First-principles data

HSE06 + spin-orbit coupling predicts that holes in N3Sr2V (Cmce) has a Seebeck coefficient at 600 K (doping 1e+18 per cm³) of 670 μV/K, a Seebeck coefficient at 600 K (doping 1e+19 per cm³) of 472 μV/K, a Seebeck coefficient at 600 K (doping 1e+20 per cm³) of 275 μV/K and a Seebeck coefficient at 600 K (doping 1e+21 per cm³) of 94 μV/K.
r²SCAN gives AgCuHgSe4Si (I-4) a rms displacement along one axis at 298 K (Ag) of 0.179 Å, a rms displacement along one axis at 298 K (Cu) of 0.151 Å, a rms displacement along one axis at 298 K (Hg) of 0.172 Å, a rms displacement along one axis at 298 K (Si) of 0.100 Å and a rms displacement along one axis at 298 K (Se) of 0.120 Å.
r²SCAN gives AuGaMg (P-62m) a highest phonon frequency of 244 cm-1, a mean phonon frequency of 139 cm-1, a Debye temperature of the mean phonon frequency of 266 K, a widest phonon gap of 15 cm-1, a zero point energy of 25.8 meV/atom and an isochoric specific heat at 298 K of 0.246 J/(g K).
r2SCAN + spin-orbit coupling predicts that holes in Y2Ti4O11 (C2/c) (remark: The holes are so heavy that they may hop rather than move in bands, which the calculation assumes) has a Seebeck coefficient at 600 K (doping 1e+18 per cm³) of 813 μV/K, a Seebeck coefficient at 600 K (doping 1e+19 per cm³) of 615 μV/K, a Seebeck coefficient at 600 K (doping 1e+20 per cm³) of 417 μV/K and a Seebeck coefficient at 600 K (doping 1e+21 per cm³) of 222 μV/K.
r²SCAN gives alpha-Ta5Si3 (I4/mcm) a plasma energy (a) of 2.3 eV and a plasma energy (c) of 2.8 eV.
r2SCAN + spin-orbit coupling predicts that Hf2N2S (P-3m1) has a undoped Seebeck coefficient with scattering by density of states (600 K) of 248 μV/K and a undoped Seebeck coefficient with scattering by density of states (900 K) of 111 μV/K.
r²SCAN predicts that B2Li3O6Y (P2_1/c) (at 300 K) has a lattice thermal conductivity of 3.3 W/(m K), an isotopically pure lattice thermal conductivity of 3.3 W/(m K), a lattice thermal conductivity in 100 nm grains of 2.6 W/(m K), a lattice thermal diffusivity of 1.3 mm²/s, an isochoric heat capacity of 2.59 MJ/(m³ K) and a heat capacity weighted anharmonic linewidth percent of frequency of 2.2.
HSE06 + spin-orbit coupling predicts that electrons in molybdic anhydride (MoO3) (Pc) has a Seebeck coefficient at 300 K (doping 1e+18 per cm³) of -563 μV/K, a Seebeck coefficient at 300 K (doping 1e+19 per cm³) of -364 μV/K, a Seebeck coefficient at 300 K (doping 1e+20 per cm³) of -168 μV/K and a Seebeck coefficient at 300 K (doping 1e+21 per cm³) of -26 μV/K.
r2SCAN+rVV10 gives Ba2GdInSe5 (Cmc21) a vibrational free energy (50 K) of 20 meV/atom, a vibrational free energy (100 K) of 14 meV/atom, a vibrational free energy (200 K) of -13 meV/atom, a vibrational free energy (298 K) of -52 meV/atom, a vibrational free energy (600 K) of -214 meV/atom and a vibrational free energy (1000 K) of -489 meV/atom.
r2SCAN+U gives Fe2(SeO3)3 (P63/m) a mean on site force constant (Fe) of 246 N/m, a mean on site force constant (Se) of 542 N/m and a mean on site force constant (O) of 231 N/m.
r2SCAN + spin-orbit coupling gives holes in Cu2HgSe4Si (I-42m) (remark: The undoped crystal's own electrons and holes change the coefficient by 10 μV/K or more up to 10¹⁸ per cm³ at 300 K, up to 10¹⁹ at 600 K and up to 10²⁰ at 900 K, and the second set's often at heavier doping and lower temperature too. Those values, of which some even have their sign reversed, hang on the gap, and on giving electrons and holes the same relaxation time. r2SCAN usually makes a gap too narrow. HSE06 gives these bands a gap of 0.88 eV) a highest power factor over relaxation time (300 K) of 16 ×10¹⁰ W/(m K² s), a highest power factor over relaxation time (600 K) of 51 ×10¹⁰ W/(m K² s) and a highest power factor over relaxation time (900 K) of 76 ×10¹⁰ W/(m K² s).
HSE06 + spin-orbit coupling predicts that holes in zinc orthogermanate (Zn2GeO4) (R-3) has a Seebeck coefficient at 300 K (doping 1e+18 per cm³) of 768 μV/K, a Seebeck coefficient at 300 K (doping 1e+19 per cm³) of 570 μV/K, a Seebeck coefficient at 300 K (doping 1e+20 per cm³) of 371 μV/K and a Seebeck coefficient at 300 K (doping 1e+21 per cm³) of 171 μV/K.
r²SCAN predicts that CaZnOS (P63mc) (at 300 K) has a frequency below which heat is carried in 100 nm grains (50%) of 97 cm-1 and a frequency below which heat is carried in 100 nm grains (90%) of 266 cm-1.
HSE06 + spin-orbit coupling gives Zn2Si2SbAs3 (C2) a undoped conductivity over relaxation time (best conducting, 900 K) of 0.0015 ×10¹⁸ per Ω m s, a undoped conductivity over relaxation time (second, 900 K) of 0.0015 ×10¹⁸ per Ω m s and a undoped conductivity over relaxation time (third, 900 K) of 0.0013 ×10¹⁸ per Ω m s.
r²SCAN gives BaMg2O3 (Immm) (at 600 K) a lattice thermal conductivity of 4.8 W/(m K), an isotopically pure lattice thermal conductivity of 4.9 W/(m K), a lattice thermal conductivity in 100 nm grains of 3.9 W/(m K), a lattice thermal diffusivity of 1.6 mm²/s, an isochoric heat capacity of 2.95 MJ/(m³ K) and a heat capacity weighted anharmonic linewidth percent of frequency of 4.2.
r²SCAN gives Ca3S2Se (P-3m1) (at 300 K) a cubic forces at classical thermal displacements percent of harmonic of 18, a four phonon percent of heat carrying phonons scattering of 12 and a tunnelling percent of conductivity of 2.